Computed values

1. PbH4 [C2/c]: rev-vdW-DF2 Pb-site bond length averaged over the 4 nearest neighbours 1.776 Å
2. Cd3Pb3Se2Te4 [Cm]: hybrid DFT (HSE06) Pb-site bond length averaged over the 4 nearest neighbours 3.151 Å
3. Hg3Pb2S2Te3 [Cm]: DFT (r2SCAN) Pb-site bond length averaged over the 4 nearest neighbours 3.059 Å
4. Pb2MgZn3S6 [Pm]: DFT (r2SCAN) Pb-site bond length averaged over the 4 nearest neighbours 2.894 Å